We ran ωB97M-V/C-PCM//B3LYP-D4 on Si–Ge oxidation by HO$_{2}$⁻(aq) in SiGe modeled as the Si(GeH$_{3}$)$_{2}$F-GeH$_{3}$ cluster (stepwise oxidative pathway, 1 M etchant, 3 added explicit waters) (remark: this method missed its lab check; no saddle was found, so a constrained structure stands in for it; a structure keeps a stray imaginary mode) and found that its first transition-state free energy referenced to the reactants at infinite separation (silicon–oxygen bond formation, 25 °C) is 30.4 kJ/mol. We ran ωB97M-V/SMD//B3LYP-D4 on Si–H oxidation in Si(SiH$_{3}$)$_{3}$–H (Si model cluster) by HO$_{2}$⁻(aq) (1 mol L⁻¹ etchant, stepwise oxidation mechanism, no extra explicit waters) (remark: this method missed its lab check; no saddle was found, so a constrained structure stands in for it; in ωB97M-V/SMD it lies below a neighboring minimum, so is no barrier from that side; with so few waters the separated reactants lie too high, so the etchant seems too reactive) and found that its first transition-state free energy referenced to the reactants at infinite separation (silicon–oxygen bond formation, 25 °C) is 22.7 kJ/mol. When the aqueous cleavage of the Si-Si bond of Si(SiH3)F2-SiH3 (a cluster model of silicon) by OH⁻ (no further explicit waters, etchant at 1 mol/L, associative path) is calculated with r2SCAN-D4/SMD//B3LYP-D4 (remark: this method missed its lab check; no saddle was found, so a constrained structure stands in for it; with so few waters the separated reactants lie too high, so the etchant seems too reactive), the first transition-state free energy referenced to the reactants at infinite separation (silicon–oxygen bond formation, 25 °C) is 16.1 kJ/mol. When aqueous oxidation of a corner SiF-Si linkage in an H-terminated 10-atom Si cluster that represents the (111) surface, by the HO$_{2}$⁻ ion (stepwise oxidative pathway, 1 M etchant, 3 added explicit waters) is calculated with PBE0-D3(BJ)/SMD//B3LYP-D4 (remark: this method missed its lab check; no saddle was found, so a constrained structure stands in for it), the first transition-state free energy referenced to the reactants at infinite separation (silicon–oxygen bond formation, 25 °C) is 38.9 kJ/mol. We ran r2SCAN-D4/SMD//B3LYP-D4 on the Si–H bond-breaking reaction of Si(OSiH$_{3}$)$_{2}$(SiH$_{3}$)–H, a cluster model for native SiO_x on Si, with HF$_{2}$⁻(aq) (with 3 extra explicit water molecules and 1 M etchant, via an associative route) (remark: this method missed its lab check) and found that its G(TS1) − G(separated reactants) for Si–F bond formation with H transfer at 25 °C is 48.9 kJ/mol, its ΔG of the adduct intermediate with respect to the separate reactants at 25 °C is 30.8 kJ/mol and its free energy of the Si–H cleavage/H-transfer transition state TS2 at 25 °C relative to the reactants at infinite separation is 48.2 kJ/mol. When the aqueous cleavage of the Si-N bond of SiH-NH at a corner of the cage Si4(NH)6, whose other corners bear H (a cluster model of silicon nitride) by water (helped by H3PO4) (3 further explicit waters, etchant at 1 mol/L, associative path) is calculated with LC-ωPBE-D3(BJ)/SMD//B3LYP-D4 (remark: this method missed its lab check; no saddle was found, so a constrained structure stands in for it), the first transition-state free energy referenced to the reactants at infinite separation (silicon–oxygen bond formation, 25 °C) is -0.3 kJ/mol. When the aqueous-phase reaction of HF$_{2}$⁻ with SiF$_{3}$-Si(OH)$_{3}$ (Si cluster model) that breaks the Si-Si bond (with 3 extra explicit water molecules and 1 M etchant, via an associative route) is calculated with PBE0-D3(BJ)/SMD//B3LYP-D4 (remark: this method missed its lab check; in ωB97M-V/SMD it lies below a neighboring minimum, so is no barrier from that side), the first transition-state free energy referenced to the reactants at infinite separation (silicon–fluorine bond formation, 25 °C) is 5.5 kJ/mol. When the aqueous-phase reaction of NH$_{2}$O⁻ with SiH(SiH$_{3}$)F-SiH$_{3}$ (Si cluster model) that breaks the Si-Si bond (with 3 extra explicit water molecules and 1 M etchant, via an associative route) is calculated with DLPNO-CCSD(T)/CBS//B3LYP-D4 plus ωB97M-V/SMD solvation (remark: this method missed its lab check; no saddle was found, so a constrained structure stands in for it), the first transition-state free energy referenced to the reactants at infinite separation (silicon–oxygen bond formation, 25 °C) is 30.2 kJ/mol and the ΔG‡ of TS2 (Si–Si scission, 25 °C) measured from the separated reactants is 14.0 kJ/mol. When the oxidation of the Ga–N bond in the GaN cluster model GaCl$_{2}$(H$_{2}$O)-NH$_{2}$ by Br$_{2}$ in aqueous solution (stepwise oxidative pathway, 1 M etchant, 3 added explicit waters) is calculated with ωB97M-V/SMD//B3LYP-D4 (remark: this method missed its lab check; no saddle was found, so a constrained structure stands in for it; includes the metal's uptake of water; the metal may hold too few waters), the first transition-state free energy referenced to the reactants at infinite separation (nitrogen–bromine bond formation, 25 °C) is 87.2 kJ/mol. We ran LC-ωPBE-D3(BJ)/SMD//B3LYP-D4 on the aqueous cleavage of the Si-N bond of SiF3-N(SiH3)2 (a cluster model of silicon nitride) by OH⁻ (no further explicit waters, etchant at 1 mol/L, associative path) (remark: this method missed its lab check; no saddle was found, so a constrained structure stands in for it; with so few waters the separated reactants lie too high, so the etchant seems too reactive) and found that its first transition-state free energy referenced to the reactants at infinite separation (silicon–oxygen bond formation, 25 °C) is 28.4 kJ/mol.